Calculated properties

Compound; Symmetry; Case; Functional; Remark; Result; expt.
InGaZnO₄ quenched into the amorphous state at 270 K ps⁻¹; -; "Zn atom (bonded to 3 O; to 4 O without the defect; 2.58 Å from the defect) at an O vacancy (charge 0; the missing O was bonded to 1 In, 1 Ga and 2 Zn; nearest metals Ga at 1.7 Å, In at 1.8 Å, Zn at 2.5 Å, Zn at 2.6 Å and Ga at 3.4 Å)"; r²SCAN; "such values missed their lab check; a learned potential made the glass"; "quadrupole coupling C_Q of ⁶⁷Zn 58.1 MHz; field-gradient asymmetry η 0.26"; -
reaction CH₂CHCH₂* + O* → CH₂CCH₂* + OH* on the Mo(111) surface; -; -; optB88-vdW//rev-vdW-DF2; the same calculation in rev-vdW-DF2 missed its lab check; activation barrier from the separately adsorbed reactants 1.29 eV; -
B in place of one Sc atom 2.6 Å below the Al/Sc-terminated Al3Sc(111) surface; -; B relaxes off the site; rev-vdW-DF2; this method missed its lab check on pure metals; "substitution energy (B taken from gaseous BH3 minus 3/2 H2, Sc returned to solid Sc) 2.29 eV; segregation energy (from the like site 4.9 Å deep, negative if this site is favored) -0.43 eV"; -
the gas-phase reaction MoO2Br2 + SiF(OSiH3)3 → MoO(OSi(OSiH3)3)Br2F; -; "second reactant: a molecular model of a fluoride; surface modeled: silica"; ωB97M-V//ωB97X-D3(BJ); -; "Eckart tunneling factor at the highest transition state (100 °C) 1; Eckart tunneling factor at the highest transition state (200 °C) 1; Eckart tunneling factor at the highest transition state (300 °C) 1; Eckart tunneling factor at the highest transition state (400 °C) 1"; -
Ru(0001)/a-Al₂O₃/Ru(0001); -; model's 4 O atoms bonded to two Al and one Ru in the amorphous Al2O3 in a stack; PBEsol on r2SCAN geometries; "atoms' shifts narrowly missed their lab check; one small model of the interface; the stack has a lower, rebuilt form; the shift's zero is unsure by a few tenths of an eV"; "mean initial-state O 1s binding-energy shift (relative to the mean line 3 to 5.5 Å from the metal in the amorphous Al2O3) -0.03 eV; lowest initial-state O 1s binding-energy shift (relative to the mean line 3 to 5.5 Å from the metal in the amorphous Al2O3) -0.26 eV; highest initial-state O 1s binding-energy shift (relative to the mean line 3 to 5.5 Å from the metal in the amorphous Al2O3) 0.22 eV"; -
the gas-phase dissociation BFCl → BF + Cl; -; -; CCSD(T)//ωB97X-D3(BJ); not checked against measurements; bond dissociation energy at 0 K 2.70 eV; -
cyclo[C(CH₂CH₃)(SiI₂)CHCHCHCH] adsorbate on the Ni-terminated δ-Ni₂Si(100) facet (axes b < a < c); -; -; r2SCAN+rVV10//rev-vdW-DF2; "the same calculation in rev-vdW-DF2 missed its lab check; some starts fell apart, so it may be short-lived"; formation energy (against CH4(g), SiH4(g), HI(g) and H2(g)) 2.87 eV; -
formation of [Ru(S₂O₃)(H₂O)₅]⁺ and H₂O from [Ru(H₂O)₆]³⁺ and S₂O₃²⁻ in aqueous solution; -; ligand, in any protonation state: thiosulfate; ωB97M-V/C-PCM//B3LYP-D4 with no outer waters; the same calculation in ωB97M-V/SMD missed its lab check; log10 of the binding constant at 25 °C 37.5; -
a-InZnO (In:Zn = 5:1); -; O atom (bonded to 3 In at 2.05 to 2.17 Å), no defects, quench #1; LAK on r2SCAN geometries; "such values missed their lab check; a learned potential made the glass"; quadrupole coupling C_Q of ¹⁷O -4.24 MHz; -
zinc-blende AlAs; F-43m; vacancy of As, charge -1, atom: Al with 3 As at 2.48 to 2.68 Å and 1 Al at 2.86 Å, 2.1 Å from the defect; HSE06 ΔSCF on r2SCAN geometries; such values missed their lab check, which had only other elements; core-level Al 2p binding-energy shift (relative to the perfect crystal) -0.46 eV; -
bare (100) face of TiN vs. amorphous SiO₂ with 4.1 OH per nm²; -; "initial uptake of tricarbonyl(cycloheptatriene)molybdenum after the inhibitor (dimethylamino)trimethylsilane (100 Pa; a full layer wherever it stays), precursor pressure of 10 Pa"; transition-state theory on optB88-vdW//r2SCAN+rVV10 (no better than guessing on published processes); "r2SCAN+rVV10 missed its lab check on sticking probabilities; first steps on ideal surfaces, not a film's selectivity; one patch of a glass that a learned potential made; the slab has a lower form; this approach missed its lab check on selectivity; uptake on SiO2 is rough; uptake on TiN(100) may be too high"; "log10 of the uptake rate on TiN(100) over that on SiO2 (150 °C) 23.5; log10 of the uptake rate on TiN(100) over that on SiO2 (250 °C) 20.0"; -
bare WC(0001), ending in W; -; MoCl5 adsorbed, surface cell area 0.88 nm²; RPBE//r2SCAN+rVV10; "not checked against measurements; a lower, reacted state exists; the adsorbed molecule has a nearly broken bond"; molecular adsorption energy (negative if bound) -3.70 eV; -
CoCp2 adsorbed on Si(100)-(2×1), with one H on each dimer atom; -; coverage 0.85 per nm², intact; RPBE-D3//r2SCAN+rVV10; "not checked against measurements; the gap nearly closes, so it's sensitive to the cell and method"; adsorption energy (negative if bound) -0.51 eV; -
interstitially incorporated Zn in amorphous CaMgSi₂O₆; -; mean of per-cell minimum-energy sites; DD-PBE0 on r2SCAN geometries; "not checked against measurements; a learned potential made the glass"; transition level above valence band (+2/0) 5.55 eV; -
amorphous TiO₂ surface with an OH density of 4.1 nm⁻²; -; "reaction MoCl5 → MoCl4* + Cl* at a full inhibitor layer of 3-hexyne (bound by hexyne + H* → C6H11*; 2.7 per nm²), less one molecule per cell,, surface cell area 1.46 nm²"; rev-vdW-DF2//r2SCAN+rVV10; "not checked against measurements; an unconfirmed saddle; one patch of a glass that a learned potential made"; "transition-state energy (relative to the separated reactants) -0.84 eV; activation barrier (from the adsorbed state) 0.32 eV; shift of the transition-state energy by the inhibitor (inhibited less uninhibited surface, each at its best site) 0.27 eV"; -
tricarbonyl(2,3-dimethylbutadiene)ruthenium adsorbed on hydroxylated monoclinic HfO2(-111), with 2.3 terminal OH and 2.3 bridging OH per nm²; -; not dissociated, surface concentration 0.76E14 cm-2; r2SCAN+rVV10; -; "deformation energy of the surface 0.12 eV; deformation energy of the adsorbate 0.05 eV; interaction energy of the deformed adsorbate and surface -1.29 eV; nonlocal dispersion term of the adsorption energy -0.61 eV"; -
step MoF₅* + H* → MoF₄* + HF* on Mo₃Si(110) with Si termination; -; -; harmonic transition-state theory on r2SCAN+rVV10//rev-vdW-DF2; "the same calculation in rev-vdW-DF2 missed its lab check on barriers; a bond is so stretched that an adsorbate may be little more than its pieces; a lower path, on which other bonds change too, may exist; a lower minimum than the products' lies just after the saddle"; log10 of the backward rate constant in s⁻¹ (300 °C, per site at unit coverages) 5.5; -
removal of NH₂ from gaseous Si(NH₂)₄ to leave Si(NH₂)₃; -; -; ωB97M-V//ωB97X-D3(BJ); not checked against measurements; bond dissociation energy at 0 K 4.92 eV; -
P-doped 3C-SiC (F-43m) with 6.25% of the Si sites substituted (3.0×10²¹ cm⁻³); -; neutral dopants on a regular lattice, r2SCAN cell of the dopant-free crystal, SOC off; HSE06 on r2SCAN geometries; not checked against measurements; "band velocity relative to the undoped band's (corrected for the array's band folding, at the Fermi surface) 1; spectral weight kept by the unfolded band (at the Fermi surface) 98 %; share of the band on P (at the Fermi surface) 8.7 %; share of the band on the replaced atom before doping (at the Fermi surface) 4.7 %"; -
H-terminated Si₀.₅Ge₀.₅(100)-(2×1) surface with one H per dimer atom; -; etch step Cl2(g) → Cl (on a further Ge) + Cl (on a further Si), with the surface's Si-Ge parted (the first reaction of Cl2 near the Si-Ge dimer bond of (*Ge)2(*GeH)SiH), initial first coordination shell of one Ge: H at 1.54 Å and Si at 2.40, 2.41, 2.44 Å, in-plane cell area 1.22 nm²; r2SCAN+rVV10; one random arrangement of the alloy; "zero-point correction to the activation barrier (from the adsorbed state) 0.00 eV; zero-point correction to the transition-state energy (relative to the separated reactants) 0.01 eV; zero-point correction to the adsorption energy before reaction 0.02 eV; zero-point correction to the reaction energy (from the separated reactants to the product) 0.03 eV"; -
dissociative electron attachment to gas-phase AlBrI yielding I⁻ and AlBr; -; -; CCSD(T)//ωB97X-D3(BJ); not checked against measurements; thermochemical threshold energy at 0 K -1.42 eV; -
CsCl-type CaPd; Pm-3m; -; RPBE; -; lattice constant a 3.593 Å; a = 3.518 Å (cP2)
electron-impact fragmentation of WOCl₄(C₂H₄) gas into the anion WOCl₄⁻ and the cation C₂H₄⁺; -; -; ωB97M-V//ωB97X-D3(BJ); not checked against measurements; thermochemical threshold energy at 0 K 6.67 eV; -
fluorinated hexagonal wurtzite (P6_3mc) ZnO(101̄0) with 11.9 F/nm²; -; reaction ZnCl* + F* + SiCl4(g) → ZnCl2* + SiFCl3(g) at a top Zn atom (originally bonded to 4 F and 1 O), 1.34 nm² supercell; rev-vdW-DF2//r2SCAN+rVV10; "not checked against measurements; a state may be metastable; the surface is metastable, as it has a lower form"; reaction energy of the ligand's uptake -0.91 eV; -
amorphous Al₂O₃ surface with an OH density of 7.2 nm⁻²; -; "Mo(CO)6 adsorbed on a full inhibitor layer of (dimethylamino)dimethyl(octyl)silane (bound by SiMe2(nOct)(NMe2) + H* → SiC10H23* + C2H7N; 2.7 per nm²), less one molecule per cell,, surface cell area 1.11 nm²"; transition-state theory on ωB97M-V//r2SCAN+rVV10; "not checked against measurements; one patch of a glass that a learned potential made; the slab has a lower form; with estimated vibrations"; "Arrhenius activation energy of molecular desorption (250 °C) 0.49 eV; log10 of the rate constant of molecular desorption in s⁻¹ (150 °C) 10.5; log10 of the rate constant of molecular desorption in s⁻¹ (250 °C) 11.7; log10 of the rate constant of molecular desorption in s⁻¹ (350 °C) 12.4"; -
the gas-phase silylation SnCl4 + SiHCl3 → Sn(SiCl3)Cl3 + HCl; -; -; ωB97X-D3(BJ); -; "Sn-Si distance (new bond in the first product) 2.52 Å; Sn-Si Mayer bond order (new bond in the first product) 0.84; Hirshfeld charge on the Sn in the first product 0.42 e; H-Cl distance (new bond in the second product) 1.28 Å; H-Cl Mayer bond order (new bond in the second product) 0.99"; -
the gas-phase dissociative electron attachment e⁻ + Rh(OH)3 → Rh(OH)2 + OH⁻; -; -; r2SCAN-D4//ωB97X-D3(BJ); not checked against measurements; thermochemical threshold energy at 0 K 1.47 eV; -
monoclinic HfO2(010) between Mo(110) electrodes; -; model's 3 Hf atoms bonded to five O and one Mo in the monoclinic HfO2(010) in a stack; PBEsol on r2SCAN geometries; "atoms' shifts narrowly missed their lab check; one small model of the interface; the shift's zero is unsure by a few tenths of an eV; the frozen core made Hf's shifts 21% too large in test molecules"; "mean initial-state Hf 4f binding-energy shift (relative to the mean line 3 to 5.5 Å from the metal in the monoclinic HfO2(010)) -0.50 eV; lowest initial-state Hf 4f binding-energy shift (relative to the mean line 3 to 5.5 Å from the metal in the monoclinic HfO2(010)) -0.57 eV; highest initial-state Hf 4f binding-energy shift (relative to the mean line 3 to 5.5 Å from the metal in the monoclinic HfO2(010)) -0.44 eV"; -
the reaction Ti(N(CH3)2)2(NH3)(Cp)* → Ti(N(CH3)2)2(Cp)* + NH3* on N/Ti-terminated TiN(100); -; -; harmonic transition-state theory on r2SCAN+rVV10//rev-vdW-DF2; the same calculation in rev-vdW-DF2 missed its lab check on barriers; "log10 of the forward rate constant in s⁻¹ (200 °C) 10.3; log10 of the forward rate constant in s⁻¹ (300 °C) 10.5; log10 of the forward rate constant in s⁻¹ (400 °C) 10.6; log10 of the backward rate constant in s⁻¹ (300 °C, per site at unit coverages) 0.7"; -
an extra Li atom in amorphous ZrSiO4; -; Fermi level at mid-gap; PBEsol on r2SCAN geometries; "not checked against measurements; a learned potential made the glass"; most stable charge state 1 e; -
gaseous TeS2; -; name: tellurium disulfide; r2SCAN-D4//ωB97X-D3(BJ); this method's mean absolute error is over its lab check's limit; adiabatic electron affinity 2.63 eV; -
C (carbon); Fd3̄m, No. 227; substitutional phosphorus dopant (PC), atoms exchanged with reservoirs of the pure elements; HSE; not checked against measurements; "formation energy with Fermi level in mid gap 4.86 eV; most stable charge with Fermi level in mid gap 1 e; formation energy with Fermi level at valence band top (charge +1) 2.21 eV; formation energy with Fermi level at valence band top (charge 0) 6.87 eV"; -